r2SCAN on r2SCAN+rVV10 geometries run on free-standing HfO2 slab (parent phase: tetragonal P42/nmc, orientation: (001), cation layers: 4), bare slab, lateral cell dimensions optimized, areas based on the original cut, indices in the 3.6 × 3.6 × 5.2 Å basis (remark: not checked against measurements; the film left that phase as it relaxed, and what it became depends on the search) finished: surface excess energy per unit area relative to the parent crystal, averaged over both sides = 0.837 J/m2
HSE06 on r2SCAN geometries run on amorphous mixed oxide of indium, gallium and zinc in the atomic proportions 1:3:6, O atom (bonded to 1 In, 2 Ga and 1 Zn; 2.86 Å from the defect) at an O vacancy holding one H (charge +1; as H on metal; the missing O was bonded to 2 Ga and 1 Zn; nearest metals Ga at 1.8 Å, Ga at 1.8 Å, Zn at 2.6 Å, Zn at 3.2 Å and Ga at 3.4 Å) (remark: such values missed their lab check; a learned potential made the glass; the sign means little, as η is near 1) finished: ¹⁷O quadrupole coupling constant (C_Q) = -4.53 MHz
HSE06 run on ZrSiO4 (I41/amd, #141), Al on the Si site neighboring an interstitial H atom, charge +1, spin 1/2, about C1 symmetry, nucleus: Si with 4 O at 1.62 to 1.63 Å, 3.44 Å from the atom with the most spin (remark: the isotropic part lacks core polarization) finished: ²⁹Si HFC A_xx (principal value of smallest magnitude) = 1.59 MHz, ²⁹Si principal hyperfine coupling constant (intermediate in magnitude) = 2.59 MHz, largest-magnitude principal value of the ²⁹Si hyperfine tensor = 2.73 MHz
RPBE//r2SCAN+rVV10 run on CuCl(110), ligand transfer Cl* + Sn(acac)2 → acac* + SnCl(acac), which hands acac to a top Cu atom (originally bonded to 3 Cl), 1.60 nm² cell (remark: not checked against measurements; the product has a lower form; the whole slab distorted, so it may not be the real surface) finished: reaction energy from the separated reactants to the separated products = 1.04 eV, ΔE_des of the gaseous product = -0.22 eV
optB86b-vdW on r2SCAN geometries run on Ru2Al3 (I4/mmm), V migration by the vacancy mechanism, on Al's site, paired with a vacancy of Al (remark: the same calculation in r2SCAN missed its lab check) finished: activation energy of diffusion at a fixed vacancy concentration = 0.87 eV
PBEsol on HSE06 geometries run on rock-salt MgO, Ti on the Mg site neighboring an O vacancy defect, charge -1, spin 3/2, about C4v symmetry, nucleus: Ti with 5 O at 2.23 to 2.36 Å, part of the defect and with the most spin (remark: transition-metal guests' couplings missed their lab check; not a gapped ground state in this method; the orbital term is left out, and may be large) finished: dipolar hyperfine constant T for ⁴⁷Ti (A∥ = a_iso + 2T) = 0.61 MHz
HSE06 on r2SCAN+rVV10 geometries run on polar orthorhombic (Pca21) HfO2 with Gd on 6.25% of the cation sites and compensating vacancies on 1.56% of the O sites, (111) film at 0% biaxial strain, one quasi-random Hf30Gd2O63 cell, uniform polarization reversal with the polar and spacer layers swapping roles (remark: 4f levels left out) finished: theoretical band gap E_g (at the transition state) = 5.33 eV
r2SCAN+rVV10 run on OSG network (SiCOH) of composition Si30C10O55H30 with a third as many CH3 groups as silicon atoms, reaction Si-CH3 + CH3OH → Si-OCH3 + CH4 of one molecule with one Si-CH3 bond, transition state for one representative 1.84 Å Si–C bond, attacked Si coordinated by 3 O and 1 C, leaving C by 3 H and 1 Si at 109°, 111° and 112° to that bond (remark: the glass is a bond-switching model) finished: net atomic charge on the attacked Si (Bader) = 3.19 e, QTAIM charge of the leaving C atom = -0.64 e, AIM charge on the oxygen atom from the reactant molecule = -1.31 e, net Bader charge on the transferring H = 0.55 e
optB88-vdW//rev-vdW-DF2 run on reaction Ir(C2H4)2(Cp)* → Ir(C2H4)(Cp)* + C2H4* on Ir(211) precovered with 1.6 (Cp) per nm², A = 1.82 nm² (remark: the same calculation in rev-vdW-DF2 missed its lab check on clean surfaces' barriers; the clean surface was searched harder than the layer; the clean surface's value is doubtful) finished: coverage-induced shift of the transition-state energy from its clean-surface value, both relative to the gas phase = 2.16 eV
DD-RSH-CAM run on CaF2 (Fm-3m), interstitial Pd (remark: a lower state may be missing; less sure for a partly filled d or f shell; the carriers may be the host's own; a charge may not be stable; the host's gap may be too wide; this method missed its lab check) finished: (+3/+4) thermodynamic transition level above the valence band edge = 2.14 eV, (+3/+4) thermodynamic transition level below the conduction band edge = 11.20 eV, (+2/+3) thermodynamic transition level above the valence band edge = 3.04 eV, (+2/+3) thermodynamic transition level below the conduction band edge = 10.30 eV
r2SCAN run on single He atom inserted into amorphous Ta36Si14N50, in one cell, at the highest saddle of the easiest endless path, with nearby atoms Si 1.85, N 1.93, N 2.03, Si 2.11, Ta 2.63, Ta 2.69 Å away, without zero-point energy (remark: not checked against measurements; the glass itself settled at a site, which makes this unsure; a most stable site has a host atom moved to another place, and a lower one may have been missed; for H in metallic glasses such barriers are mostly above the measured ones; a learned potential made the glass) finished: activation energy for diffusion Q_d = 1.90 eV
r2SCAN+rVV10 run on AlN(10-10), with one NH2 on each top Al and one H on each top N, reaction N-H* + N-Al(NH2)2* → (N)2Al(NH2)* + NH3 (condensation; following N-H* + AlMe3 → N-AlMe2* + CH4 and then N-AlMe2* + NH3 → N-AlMe(NH2)* + CH4 and then N-AlMe(NH2)* + NH3 → N-Al(NH2)2* + CH4; the grafted Al is bonded to one N and one NH2 of the surface), 0.93 nm² cell (remark: charges from the smooth valence density) finished: net charge on the reacting H atom from Bader analysis of the transition state = 0.48 e, net charge on the reacting Al atom from Bader analysis of the transition state = 2.42 e